Computed values

With ωB97M-V/SMD//B3LYP-D4, we obtain for the intermediate in the aqueous cleavage of the Si-Cl bond of Si(SiH3)3-Cl (a cluster model of silicon after a halogen's etch) by acid hydrolysis with H3O⁺ (3 further explicit waters, etchant at 1 mol/L, associative path; at this point: adduct) a Wiberg bond order between the central Si and the leaving Cl of 0.47, an IAO atomic charge at the Si centre of 0.29 e, an IAO charge on the leaving Cl of -0.58 e and a Si-O Wiberg bond order (new bond) of 0.31.

Calculations on the first transition state in the aqueous cleavage of the Si-Cl bond of SiCl2(OH)-Cl by HF (3 further explicit waters, etchant at 1 mol/L, associative path; at this point: Si-F forms and 2 H transfers) with ωB97M-V/SMD//B3LYP-D4 yield a Wiberg bond order between the central Si and the leaving Cl of 0.84, an IAO atomic charge at the Si centre of 1.41 e, an IAO charge on the leaving Cl of -0.35 e and a WBI of the forming Si–F bond of 0.18.

Calculations on the second transition state in the aqueous cleavage of the Si-Cl bond of SiCl3-Cl by acid hydrolysis with H3O⁺ (3 further explicit waters, etchant at 1 mol/L, associative path; at this point: Si-Cl breaks and 2 H transfers) with ωB97M-V/SMD//B3LYP-D4 yield a Wiberg bond order between the central Si and the leaving Cl of 0.56, an IAO atomic charge at the Si centre of 1.28 e and an IAO charge on the leaving Cl of -0.49 e.

With ωB97M-V/SMD//B3LYP-D4, we obtain for the intermediate in the aqueous cleavage of the Si-Cl bond of SiCl3-Cl by HF (3 further explicit waters, etchant at 1 mol/L, associative path; at this point: adduct) a Wiberg bond order between the central Si and the leaving Cl of 0.80, an IAO atomic charge at the Si centre of 1.29 e, an IAO charge on the leaving Cl of -0.38 e and a Si-F Wiberg bond order (new bond) of 0.46.

Calculations on the first transition state in the aqueous cleavage of the Si-Cl bond of SiCl(OH)2-Cl by water (helped by HF) (3 further explicit waters, etchant at 1 mol/L, associative path; at this point: Si-O forms) with ωB97M-V/SMD//B3LYP-D4 yield a Wiberg bond order between the central Si and the leaving Cl of 0.80, an IAO atomic charge at the Si centre of 1.59 e, an IAO charge on the leaving Cl of -0.39 e and a WBI of the forming Si–O bond of 0.24.

With ωB97M-V/SMD//B3LYP-D4, we obtain for the intermediate in the aqueous cleavage of the Si-Cl bond of SiCl(OH)2-Cl by acid hydrolysis with H3O⁺ (3 further explicit waters, etchant at 1 mol/L, associative path; at this point: adduct) a Wiberg bond order between the central Si and the leaving Cl of 0.81, an IAO atomic charge at the Si centre of 1.61 e and an IAO charge on the leaving Cl of -0.39 e.

Calculations on SiH₂(SiH₃)-Cl with aqueous solvation (before any attack on the bond shown by the dash) with ωB97M-V/SMD//B3LYP-D4 yield a Wiberg bond order between the central Si and the leaving Cl of 0.85, an IAO atomic charge at the Si centre of 0.62 e, an IAO charge on the leaving Cl of -0.38 e, a highest occupied molecular orbital (HOMO) energy of -10.136 eV and a lowest unoccupied MO energy (orbital may be spatially diffuse) of 0.819 eV.

Calculations on the intermediate in the aqueous cleavage of the Si-Cl bond of Si(SiH3)3-Cl (a cluster model of silicon after a halogen's etch) by water (helped by HF) (3 further explicit waters, etchant at 1 mol/L, associative path; at this point: adduct) with ωB97M-V/SMD//B3LYP-D4 yield a Wiberg bond order between the central Si and the leaving Cl of 0.35, an IAO atomic charge at the Si centre of 0.33 e, an IAO charge on the leaving Cl of -0.64 e and a Si-O Wiberg bond order (new bond) of 0.41.